| crystal | space group | case | method | remark | result |
|---|---|---|---|---|---|
| amorphous InGaZnO4 | - | Zn atom (bonded to 5 O; 3.16 Å from the defect) at interstitial H (charge -1; as H on metal; nearest metals Ga at 1.6 Å, Zn at 1.8 Å, Zn at 2.9 Å, Zn at 3.2 Å and Zn at 3.3 Å) | HSE06 on r2SCAN geometries | such values missed their lab check; a learned potential made the glass; the structure isn't a minimum in HSE06; usually not the lowest form at this charge | C_Q (e²qQ/h) of ⁶⁷Zn -19.1 MHz |
| a single C adatom on bare AlN(10-10) | - | - | r2SCAN+rVV10 | - | closest N separation at the diffusion saddle point (lowest-barrier hop) 1.73 angstrom; height above the topmost atom of the clean surface at the saddle point of the lowest-barrier hop 0.69 angstrom; atoms-in-molecules (AIM) charge at the saddle point of the minimum-barrier hop -0.75 e; adatom spin moment magnitude (Hirshfeld) at the lowest-barrier hopping saddle point 0.00 μ_B |
| ZnBaGe | P6₃/mmc | structure optimized with r2SCAN | r²SCAN | - | ballistic-limit conductance per cross-sectional area, current crossing the (0001) plane 0.0648 ×10¹⁵ S/m²; ballistic-limit conductance per cross-sectional area, current crossing the (101̄0) plane 0.120 ×10¹⁵ S/m²; ballistic-limit conductance per cross-sectional area, current crossing the (112̄0) plane 0.120 ×10¹⁵ S/m²; ballistic-limit conductance per cross-sectional area, current crossing the (101̄1) plane 0.115 ×10¹⁵ S/m² |
| C11b MoSi₂ (114)[11̄0] symmetric tilt grain boundary containing interstitial F | - | ground-state solute position, one solute per 0.81 nm² of boundary | r²SCAN | - | shortest F-Si distance from the solute 1.62 angstrom; Bader charge of the F solute -0.98 e; fluorine solute atomic volume from Voronoi analysis 12.5 Å³ |
| organosilicate glass (SiCOH) with CH2 as a quarter of its bridges (modelled as Si32C16O48H32) | - | reaction Si-C + H2 → Si-H + H-C of one molecule with one Si-C bond, at one 1.88 Å bond picked as typical, with the attacked Si bonded to 2 O and 2 C, and the leaving C to 2 H and 2 Si at angles of 107°, 108° and 118° to the bond | PBE0-D3(BJ) on r2SCAN+rVV10 geometries | the same calculation in r2SCAN+rVV10 missed its lab check on reaction energies; the glass is a bond-switching model | net reaction energy E_rxn (reference: molecule in vacuum and empty glass matrix, negative values favorable) 0.25 eV |
| isolated neutral Br–Ag atom pair | - | lowest electronic state found, relative to the separated-atom limit | scalar-relativistic MP2 | not checked against measurements | pair interaction energy at an interatomic distance of 1 Å 182.1 eV; pair interaction energy at an interatomic distance of 1.1 Å 112.0 eV; pair interaction energy at an interatomic distance of 1.2 Å 69.78 eV; pair interaction energy at an interatomic distance of 1.3 Å 43.61 eV; pair interaction energy at an interatomic distance of 1.4 Å 26.97 eV; pair interaction energy at an interatomic distance of 1.5 Å 16.17 eV |
| reaction [Ru(H₂O)₆]²⁺ + SO₄²⁻ ⇌ [Ru(SO₄)(H₂O)₅] + H₂O in aqueous solution | - | ligand, in any protonation state: sulfate | ωB97M-V/SMD//B3LYP-D4 with no outer waters | this method missed its lab check; the method's mean absolute error on like measurements is 8.1 log units; a structure keeps a stray imaginary mode | binding constant expressed as log10 K at 25 °C 11.5; ΔG° of reaction at 25 °C -65.4 kJ/mol |
| bixbyite In2O3 | Ia-3 | F on O's site next to a vacancy of In, charge -1, spin 1/2, on the In site with 6 O at a mean 2.19 Å, about C1 symmetry, nucleus: O with 4 In at 2.17 to 2.26 Å, 2.66 Å from the atom with the most spin | HSE | this charge is never the stable one | local p-channel spin population (PAW-sphere projection) 0.056 electrons |